Computed values

PBE+D3(BJ) gives Cd$_{2}$Al$_{4}$Se$_{7}$S (#160) (remark: doubtful: it includes the strain energy of another functional's geometry) an energy of mixing from CdAl2S4 and CdAl2Se4 in the I41/amd structure of 6.382 meV/atom.